Computed values

Mg2CdWTe6 (No. 87) by PET-OMAD-S (machine-learned potential) => lowest optical phonon frequency at Γ (imaginary shown as negative) -107.6 1/cm
WGeSi (No. 107), +0.75% (001) biaxial strain by GGA-PBE => lowest optical phonon frequency at Γ (imaginary shown as negative) 171.5 1/cm
ruthenium(IV) oxide (No. 136) by SevenNet-0 (machine-learned potential) => lowest optical phonon frequency at Γ (imaginary shown as negative) 138.1 1/cm
ideal beta-cristobalite silica, uniaxially strained by -2.4% along [111] by DFT-LDA => lowest optical phonon frequency at Γ (imaginary shown as negative) -119.0 1/cm
ZnSe (P63mc), on the lattice of ZnS by MACE-MPA-0+D3(BJ) (machine-learned potential) => lowest optical phonon frequency at Γ (imaginary shown as negative) 27.66 1/cm
TaSbO5 (No. 107) by GGA-PBE => lowest optical phonon frequency at Γ (imaginary shown as negative) -153.4 1/cm
HfZr3N4 (No. 65) by PET-OMat-S (machine-learned potential) => lowest optical phonon frequency at Γ (imaginary shown as negative) 122.8 1/cm
copper(II) selenide (No. 186) by GGA-PBEsol => lowest optical phonon frequency at Γ (imaginary shown as negative) 58.49 1/cm
SiGe5P8 (No. 6) by PET-OMat-S (machine-learned potential) => lowest optical phonon frequency at Γ (imaginary shown as negative) -137.1 1/cm
BiGaO3 (No. 167), using the InGaO3 cell parameters by GGA-PBE => lowest optical phonon frequency at Γ (imaginary shown as negative) -137.1 1/cm
TaVC2 (No. 187) by MACE-MPA-0 (machine-learned potential) => lowest optical phonon frequency at Γ (imaginary shown as negative) 160.3 1/cm
Li3In (No. 139), using the Li3Al cell parameters by PET-MAD-S 1.6 (machine-learned potential) => lowest optical phonon frequency at Γ (imaginary shown as negative) 190.7 1/cm
BiTaSe4 (No. 65) by MACE-MPA-0 (machine-learned potential) => lowest optical phonon frequency at Γ (imaginary shown as negative) -59.86 1/cm
ScCu2 (No. 139), 15 GPa by GGA-PBEsol => lowest optical phonon frequency at Γ (imaginary shown as negative) 202.1 1/cm
Pb4C3Ge (No. 215) by r2SCAN meta-GGA => lowest optical phonon frequency at Γ (imaginary shown as negative) 58.22 1/cm
anatase (titanium dioxide), +3% (001) biaxial strain by Buckingham (force field) => lowest optical phonon frequency at Γ (imaginary shown as negative) 227.4 1/cm
Mg2SSe (No. 123), uniaxially strained by +1.5% along [110] by GGA-PBEsol => lowest optical phonon frequency at Γ (imaginary shown as negative) 84.01 1/cm
NaZn2Ge2 (I4/mmm), +2% uniaxial strain along [001], other dimensions held by GGA-PBEsol => lowest optical phonon frequency at Γ (imaginary shown as negative) 54.58 1/cm
LuAu2B2C (No. 139) by PET-OMat-S (machine-learned potential) => lowest optical phonon frequency at Γ (imaginary shown as negative) -71.33 1/cm
TaS2, sheet, +1.2% biaxial strain in its plane by GGA-PBEsol => lowest optical phonon frequency at Γ (imaginary shown as negative) 221.1 1/cm
aluminum oxide (No. 160), uniaxially strained by -1.2% along [0001] by PET-MAD-S 1.6+D3(BJ) (machine-learned potential) => lowest optical phonon frequency at Γ (imaginary shown as negative) 237.5 1/cm
HfSnO4 (No. 216) by GGA-PBE => lowest optical phonon frequency at Γ (imaginary shown as negative) 11.58 1/cm, mean electronic dielectric constant ε_∞ 2.288
wurtzite CdSe (P63mc), +1.6% biaxial strain in the (11-20) plane by GGA-PBEsol => lowest optical phonon frequency at Γ (imaginary shown as negative) 33.10 1/cm
Cd4SSe3 (P3m1) by r2SCAN meta-GGA => lowest optical phonon frequency at Γ (imaginary shown as negative) 28.34 1/cm